crystal & space group & case & experiment & theory & remark & calculated energy band gap [eV] \\
\hline
Mg2SnO4 & Pbam & - & - & HSE06 hybrid DFT & - & 4.75 \\
ordered ZnSe₀.₅Te₀.₅ & I4̄2d, no. 122 & (110) surface, 6.2 Å film & bulk ZnSe0.5Te0.5 (alloy, F-43m): band gap = 2.3 eV & HSE06 hybrid DFT & - & 2.66 \\
Cs₂Se₄SnZn & I4̄2m, no. 121 & - & - & HSE06 hybrid DFT & - & 2.73 \\
CoCu2Al & R3m & (11-20) surface, 6.5 Å film & - & HSE06 hybrid DFT & - & 0.00 \\
PdSbSr & I4₁md, no. 109 & (100) surface, 11.2 Å film & - & HSE06 hybrid DFT & - & 0.00 \\
Cl₅Cs₂Tl & I4mm, no. 107 & (100) surface, 19.3 Å film & - & HISS+SOC & - & 4.05 \\
La2FePdO6 & R-3 & (11-20) surface, 5.6 Å film & - & HISS & not the ground state & 1.66 \\
In3GaNAs3 & Cm & (010) surface, 4.0 Å film & - & HSE06 hybrid DFT & - & 2.44 \\
MnFe5CoGe & Pm & - & - & DFT (PBEsol) & - & 0.00 \\
V5Mo4 & I4/mmm & - & - & DFT (PBEsol) & - & 0.00 \\
Cd2SeTe & I-42d & - & - & DFT-LDA & - & 0.28 \\
disodium chromate (Na₂CrO₄) & I4̄2m, no. 121 & (100) surface, 5.5 Å film & - & r2SCAN+rVV10 & - & 3.37 \\
NTiV₂ & P4/nmm, no. 129 & (100) surface, 9.0 Å film & - & r2SCAN+D3(BJ)-ATM & - & 0.00 \\
Ge₃OSe₅ & P1, no. 1 & - & - & HSE06 hybrid DFT & - & 1.99 \\
CoNiRu & C2/m, no. 12 & - & - & HSE06 hybrid DFT & - & 0.00 \\
Ge₃O₁₆SiSr₈ & P1, no. 1 & - & - & AM05 & - & 3.88 \\
AgAu₂Mn & I4̄m2, no. 119 & (100) surface, 4.0 Å film & - & HSEsol & - & 0.00 \\
Pd₈Pt₂Rh & C2/m, no. 12 & (001) surface, 5.9 Å film & - & HSE06 hybrid DFT & - & 0.00 \\
F₆Hg₂TlW & Immm, no. 71 & (001) surface, 9.7 Å film & - & HSE06 hybrid DFT & - & 0.00 \\
Ca₆FNSn₂ & Fm3̄m, no. 225 & - & - & HSEsol+SOC & - & 0.49 \\
AgW & Cmme, no. 67 & (100) surface, 9.4 Å film & - & DFT (PBEsol) & - & 0.00 \\
CaIr2B2 & - & (010) film, about 9 Å thick & - & HSE12s & - & 0.00 \\
HKPd & Cmcm, no. 63 & (100) surface, 13.6 Å film & - & HISS+SOC & - & 1.61 \\
PbSe₂Sn & P4/nmm, no. 129 & (100) surface, 8.5 Å film & - & HSE03 & - & 1.02 \\
BaCu₄P₂ & C2/m, no. 12 & (110) surface, 3.8 Å film & - & HSEsol+SOC & - & 0.00 \\
MoTa₂ & C2/m, no. 12 & - & - & HSEsol & - & 0.00 \\
ZnSiO3 & R3m & (11-20) surface, 6.3 Å film & - & DFT (PBEsol) & - & 2.76 \\
scandium sesquitelluride (Sc₂Te₃) & Fddd, no. 70 & - & - & HISS & - & 0.98 \\
ordered AlP₀.₇₅As₀.₂₅ & P3m1, no. 156 & (112̄0) surface, 9.7 Å film & - & revTPSS & - & 1.82 \\
NbSnZr & I4/mmm, no. 139 & (100) surface, 8.0 Å film & - & HSE06 hybrid DFT & - & 0.00 \\
As₂La₃P & Immm, no. 71 & (001) surface, 19.3 Å film & - & HSE06 hybrid DFT & - & 0.00 \\
Mg₂Sc₂Zr & I4/mmm, no. 139 & (101) surface, 9.5 Å film & - & HSE06 hybrid DFT & - & 0.00 \\